Calculated properties

Al2O3 with a crystalline Os3Ti overlayer, with 4.5 O/nm² at the interface; DFT-r2SCAN (remark: a learned potential made the glass; this method failed its lab check); eWF 4.797 eV
ZrO2 with a SnTa overlayer; DFT-r2SCAN (remark: a learned potential made the glass; this method failed a lab check: effective work function on HfO₂); eWF 4.313 eV
β-Ga2O3 (001)–La4Rh3 interface; DFT-r2SCAN; interfacial energy -3.13 J m⁻²
Au (100)–ML GeS interface; r²SCAN+rVV10; unrelaxed separation energy per unit area 1.020 J m⁻²; interlayer spacing at the contact 2.503 Å; work function Φ of the contact 5.186 eV; vacuum level change (sheet-covered minus bare surface) -0.774 eV
CoAl (110)/IrSi (011) stack; r²SCAN+rVV10; metal–substrate distance 1.71 Å
Fd-3m LaRh2(110) on C2/m Zn2V2O7(021); r²SCAN+rVV10 with HSE06 band edges (remark: this method failed a lab check: a barrier's change between two metals on one substrate); E_c − E_F at the interface 0.32 eV; E_F − E_v at the interface 3.13 eV
Bi in place of Si at the interface of C49-TiSi2(021) on Si(110), 1.19×10¹⁴ per cm²; DFT-HSE06 (remark: the contact is strongly strained; the reference site may not be converged; an idealized interface; the same calculation in r2SCAN failed its lab check); segregation energy relative to bulk silicon -1.69 eV; segregation energy E_seg referenced to C49-TiSi2 bulk (negative = favors interface) -2.25 eV; redistribution energy of the dopant from bulk Si into bulk C49-TiSi2 0.56 eV
P-6m2 MoP (10-10) deposited on I-43d Bi4Si3O12 (100); r²SCAN+rVV10 with HSE06 band edges (remark: this method failed a lab check: a barrier's change between two metals on one substrate); E_F − E_v at the interface 2.86 eV
Mg (0001)/rutile-structured TiO2 (101) stack; r²SCAN+rVV10 with HSE06 band edges; E_c − E_F at the interface 0.30 eV
ZrO2 with a crystalline Cr3Be overlayer, with 2 O/nm² at the interface; DFT-r2SCAN (remark: a learned potential made the glass); vacuum work function of the electrode cleaved from the insulator 4.968 eV; unrelaxed interfacial separation energy per unit area 3.295 J m⁻²
interface between Ba2Sc2O5 and GaN; r²SCAN with hybrid band edges (remark: a learned potential made the glass; this method failed a lab check: barrier for electrons); electron injection barrier 1.321 eV
monolayer PtSe2 stacked on monolayer MoTeS; r²SCAN+rVV10 with HSE06 band edges; CBO (top layer relative to the bottom layer) 0.588 eV
Fm-3m CaF2 (111) on a ML WSe2 substrate; r²SCAN+rVV10 (remark: this method missed its lab check); clamped-ion relative permittivity of the film in the thickness direction 2.21
bismuth replacing silicon at the interface between Ti5Si3(0001) and Si(111), 1.95×10¹⁴ per cm²; DFT-HSE06 (remark: a nearly equal site gives another shift; the contact is strongly strained; the reference site may not be converged; this method puts another site lower; an idealized interface; the same calculation in r2SCAN failed its lab check); segregation energy relative to bulk silicon -1.27 eV; bulk-to-interface segregation energy ΔE_seg (Ti5Si3 bulk reference) -1.04 eV; ΔE for impurity transfer (bulk Si → bulk Ti5Si3) -0.23 eV
Cmc2_1 BaMgF4 (010) on a Cmcm CaPtO3 (110) substrate; r²SCAN+rVV10; separation work 1.02 J m⁻²; closest atomic contact across the interface 2.00 Å; dipole-induced potential shift at the interface -0.62 eV
P6/mmm TaB2(10-11) on P63/mmc SrAgP(10-12); r²SCAN+rVV10; closest atomic contact across the interface 2.03 Å; dipole-induced potential shift at the interface 1.40 eV